compound & symmetry & theory & result \\
\hline
Rb$_{2}$AgCuCl$_{6}$ & I4/mmm, #139 & r²SCAN+U+rVV10 & nearest-neighbour Cu–Cl distance 2.29 Å; nearest-neighbour Ag–Cl distance 2.42 Å; nearest-neighbour Rb–Cl distance 3.48 Å \\
Cu7Ag & C2/m & DFT (r2SCAN) & d$_{NN}$(Cu–Cu) 2.49 Å; nearest-neighbour Cu–Ag distance 2.59 Å \\
La$_{3}$NdO$_{4}$Se$_{3}$ & Amm2, #38 & DFT (r2SCAN) & nearest-neighbour La–O distance 2.34 Å; nearest-neighbour Nd–O distance 2.36 Å; d$_{NN}$(Se–Se) 2.49 Å \\
Sc5PdIn4 & P4/mmm & DFT (r2SCAN) & nearest-neighbour Sc–Pd distance 2.83 Å; nearest-neighbour Sc–In distance 3.13 Å \\
Li$_{2}$RhGa & F$\bar{4}$3m, #216 & DFT (r2SCAN) & nearest-neighbour Li–Ga distance 2.57 Å; d$_{NN}$(Li–Li) 2.57 Å; nearest-neighbour Li–Rh distance 2.57 Å \\
ScZrSe2 & Imm2 & DFT (r2SCAN) & nearest-neighbour Sc–Se distance 2.73 Å; nearest-neighbour Zr–Se distance 2.73 Å \\
RbFeBr3 & C2/c & r²SCAN+U+rVV10 & nearest-neighbour Fe–Br distance 2.58 Å; nearest-neighbour Rb–Br distance 3.56 Å \\
fibrous red P & - & r²SCAN+rVV10 & d$_{NN}$(P–P) 2.19 Å \\
MgSbBr$_{6}$ & R$\bar{3}$m, #166 & r²SCAN+rVV10 & nearest-neighbour Sb–Br distance 2.69 Å; nearest-neighbour Mg–Br distance 2.71 Å \\
Si2Te3S & Cm & r²SCAN+rVV10 & nearest-neighbour Si–S distance 2.16 Å; nearest-neighbour Si–Te distance 2.51 Å \\
MnSnSb & Fddd & DFT (r2SCAN) & d$_{NN}$(Mn–Mn) 2.77 Å; nearest-neighbour Mn–Sb distance 2.86 Å; nearest-neighbour Mn–Sn distance 2.90 Å \\
CaAg$_{4}$Al$_{4}$ & I4/m, #87 & DFT (r2SCAN) & nearest-neighbour Ag–Al distance 2.56 Å; nearest-neighbour Ca–Ag distance 3.34 Å \\
TlH$_{2}$Br$_{3}$ & C2/c, #15 & r²SCAN+rVV10 & nearest-neighbour H–Br distance 1.53 Å; nearest-neighbour Tl–Br distance 3.23 Å \\
apatite-type Ba$_{5}$(PO$_{4}$)$_{3}$Cl & - & DFT (r2SCAN) & nearest-neighbour P–O distance 1.55 Å; nearest-neighbour Ba–O distance 2.60 Å; nearest-neighbour Ba–Cl distance 3.24 Å \\
Li$_{4}$VCl$_{6}$F & R3m, #160 & r²SCAN+U & nearest-neighbour Li–F distance 1.87 Å; nearest-neighbour Li–Cl distance 2.37 Å; nearest-neighbour V–Cl distance 2.39 Å \\
Cu5Zn7In & Imm2 & DFT (r2SCAN) & d$_{NN}$(Cu–Cu) 2.45 Å; nearest-neighbour Cu–Zn distance 2.47 Å; nearest-neighbour Zn–In distance 2.87 Å \\